DFT results

When L21 GaCu2Sc(110) (t_film = 8.6 Å) is calculated with DFT-HSE06, the computed energy band gap is 0.00 eV.
When orthorhombic CdK2O2(010) (space group Pbcn) (t_film = 9.2 Å) is calculated with DFT-HSE06, the surface energy per unit area is 0.57 J m⁻².